Crystal; Case; Theory; Remark; Result
amorphous InGaZnO4 (cooled at 270 K/ps); "Ga atom (bonded to 4 O; 3.72 Å from the defect) at an O vacancy (charge 0; the missing O was bonded to 2 In and 1 Zn; nearest metals Zn at 1.7 Å, In at 1.8 Å, In at 2.3 Å, Ga at 3.2 Å and Ga at 3.2 Å)"; r²SCAN; "not checked against measurements; a learned potential made the glass; with the core hole its sign may differ"; "initial-state ΔBE(Ga 1s) vs. the Ga mean in the defect-free film -0.14 eV; Ga 1s BE shift (initial state only, same atom, defective minus pristine) -0.05 eV"
tetragonal (P42/nmc) HfO2 with Al on 6.25% of the cation sites and compensating vacancies on 1.56% of the O sites; clamped to the polar phase's (001) plane at -2% biaxial strain, in its own lowest orientation, one quasi-random Hf30Al2O63 cell; LDA; "not checked against measurements; the tetragonal cell is distorted, and is tetragonal only on average"; one third of the trace of the optical dielectric tensor 5.04
surface reaction Hf(NH2)Br_ads → Hf(NH2)_ads + Br_ads on HfN(100), Hf/N termination; -; RPBE//rev-vdW-DF2; the program warned about an electronic state; transition-state energy relative to the adsorbed reactant 0.95 eV
non-crystalline In–Ga–Zn oxide with [In]:[Ga]:[Zn] = 5:1:6; "O atom (neighbours Zn at 1.91 Å (which has 3 O), Zn at 1.99 Å (4 O), Zn at 2.14 Å (4 O), In at 2.32 Å (6 O); 2.78 Å from the defect) at an O vacancy (charge +1; the missing O was bonded to 1 In and 2 Zn; nearest metals Zn at 1.9 Å, Zn at 1.9 Å, In at 2.3 Å, Zn at 2.8 Å and Zn at 3.1 Å)"; HSE06 on r²SCAN geometries; "a learned potential made the glass; it may ionize in a larger cell; this form is never the stable one in HSE06"; "s-like net spin within the atom's PAW radius 0.005 electrons; p component of the local spin magnetization in the PAW sphere 0.042 electrons"
Gd-doped wurtzite AlN with Gd on 16.7% of cation sites; stress-free, one quasi-random Al40Gd8N48 cell, lowest unconstrained path found for polarization reversal in 48 formula units; r²SCAN+rVV10; 4f levels left out; "V/N_cation at the transition state 23.36 Å^3; axial ratio c/a of the saddle-point configuration 1.588; calculated band gap (at the transition state) 3.3 eV"
amorphous In-Ga oxide (In:Ga = 1:2); "O atom (neighbours Ga at 1.83 Å (which has 4 O), In at 2.08 Å (5 O), In at 2.08 Å (4 O); 2.09 Å from the defect) at an O vacancy holding one H (charge +1; as H on metal; the missing O was bonded to 4 In; nearest metals In at 2.1 Å, In at 2.2 Å, In at 2.3 Å, Ga at 3.3 Å and In at 3.6 Å)"; r²SCAN; "not checked against measurements; a learned potential made the glass; without the cell's charged background, about 0.2 eV higher per unit of positive charge; with the core hole its sign may differ"; "initial-state ΔBE(O 1s) vs. the O mean in the defect-free film -0.02 eV; O 1s BE shift (initial state only, same atom, defective minus pristine) 0.36 eV"
the reaction SiCl3N(CH3)2* → SiCl2N(CH3)2* + Cl* on Co/Si-terminated CoSi(100); -; harmonic transition-state theory on rev-vdW-DF2; "this method missed its lab check on barriers; DFT didn't follow the whole path"; "log10 of the reverse rate constant in s⁻¹ at 300 °C, per site at unit coverages -2.1; base-10 logarithm of the reactive sticking coefficient at 300 °C -0.5"
gaseous TaCl4(O2CH); name: tetrachloro(formato)tantalum; ωB97X-D3(BJ); -; "Hirshfeld atomic charge of Ta 0.65 e; min. signed Hirshfeld charge on one Cl atom -0.15 e; most positive stockholder (Hirshfeld) charge of any Cl atom -0.10 e; Hirshfeld charge on the formato ligand -0.15 e"